r²SCAN+rVV10 predicts that the etch step (*N)2(*NH)Si(OH) + H2O(g) + NH3(g) → (*N)2Si(OH)2···*NH2 + NH3(g) (H2O adding across the Si-N back bond (to *NH), with NH3 as the proton's relay) on (0001)-oriented β-Si3N4 covered by NH2 and NH species at respective areal densities of 6.0 and 6.0 per nm² (1.50 nm² cell) (remark: the saddle covers only a later part of the step) has a Si-O distance at the transition state (a bond that the reaction forms) of 1.76 Å, a N···H distance in the TS, shorter of the two bonds that form of 1.04 angstrom, a transition-state N-H distance, longer of the two bonds made of 1.38 angstrom, a scissile O–H bond length in the transition structure of 3.41 angstrom, a scissile N–H bond length in the transition structure of 1.25 angstrom and a ν_imag(TS) (lower bound) of 777 cm⁻¹.